Simulation summary

LDA run on perovskite SrTiO3 with 1 Hf for Ti in 4 formula units, (001) film clamped to the lattice of SrRuO3, space group P1, pseudocubic axes a ≤ b (remark: the same calculation in PBEsol on the r2SCAN+rVV10 structure missed its lab check; functionals give different space groups; for one orientation of the dopants) finished: optical permittivity along a = 5.72, optical permittivity along b = 5.72, optical permittivity along c = 5.57